[HSE] KPu(AsO4)2 (C2/m, no. 12): theoretical band gap = 2.28 eV
[r²SCAN] Ba3MgAg3 (C2/m): theoretical band gap = 0.00 eV
[HSE] NiCoTe2 (P-4m2): theoretical band gap = 0.00 eV
[HSE] K3Na3VCl8 (R-3m, no. 166): theoretical band gap = 4.16 eV